Calculated properties

When a film, in (101) orientation, of Zr6C2N (film thickness ca. 10 Å, Miller indices {301} referred to the underlying tetragonal lattice) is calculated with PBEsol, the a-axis length is 5.424 Å, the lattice parameter b is 11.37 Å, the average nearest-neighbor distance is 2.204 Å and the geometric thickness (center to center of the outermost atoms) is 7.894 Å.